Computed values

Compound; Symmetry; System; measured; Theory; Remark; Result
ZrO2; Ccce; neutral missing O atom, under +2% of biaxial strain in the (110) plane, 24-atom cell, Zr-rich; -; DFT-PBEsol; -; formation enthalpy 0.78 eV
ZnCd2MgS4; P3m1; -; -; HSE06@PBE; -; calculated VBM–CBM gap 2.55 eV
GaAlNAs; P3m1; (11-20) surface, 3.5 Å film; -; DFT-PBEsol; -; valence band maximum below the vacuum level 5.39 eV
MoWSe4; Pmma; I-on-Se substitution (next to 2 Mo and 1 W), 1 in 16; -; DFT-PBE; doubtful: it includes the strain energy of another functional's geometry; ΔE_sub 1.83 eV
GeO2; P6_322; -; GeO2 (phase not stated): formation enthalpy -580 kJ/mol (298 K); WC; doubtful: it includes the strain energy of another functional's geometry; formation energy from the elements -1.56 eV/atom
K2WBr5Cl; I4mm; -; -; DFT-r2SCAN; -; formation energy from the elements -1.31 eV/atom
Mo2SeS3; -; sheet; -; DFT-PBE; -; E_vac − E_CBM 4.03 eV
MgCdZn3S5; R3m; (11-20) surface, 5.8 Å film; -; WC; -; valence band maximum below the vacuum level 6.09 eV
MoWN2; Pmm2; neutral missing W atom, 32-atom cell; -; DFT (LDA); -; N(E) within ~0.4 eV of E_F 0.435 states/eV per atom
CuAlSe2; Amm2; -; -; DFT-PBE; -; "N(E) within ~0.2 eV of E_F 0.198 states/eV per atom; Fermi velocity averaged over the Fermi surface 8.410 10⁵ m/s"
AlNi; -; (110) thin film, about 12 Å thick; -; vdW-DF; -; WF 4.58 eV
MoGeSi; I4mm; -; -; AM05; -; N(E) within ~0.4 eV of E_F 0.194 states/eV per atom